ZnCr2SnO6 (R3, no. 146)
functional: r²SCAN
largest spin moment on one atom: 2.596 μB

Ru2IrCo (P-6m2, no. 187), Co-site Pt, dopant: Pt, 12.5%
functional: HSE03
remark: doubtful
largest spin moment on one atom: 2.227 μB

NaMgCuF6 (P312, no. 149)
functional: PBEsol+U+D3(BJ)
largest spin moment on one atom: 1.109 μB

Rb2ReBr6 (Fm-3m, no. 225)
functional: LDA
remark: not the ground state
largest spin moment on one atom: 2.093 μB

LiRaFeF6 (P312)
functional: r2SCAN+rVV10
largest spin moment on one atom: 4.172 μB

Na2AuCoO4 (Amm2, no. 38)
functional: r2SCAN+rVV10
remark: not the ground state
largest spin moment on one atom: 1.619 μB

La3NiAlS7 (P63)
functional: vdW-DF2
remark: not the ground state
largest spin moment on one atom: 1.211 μB

MoBr3 (molybdenum tribromide) (Pmmn, no. 59)
functional: r2SCAN+rVV10
largest spin moment on one atom: 2.111 μB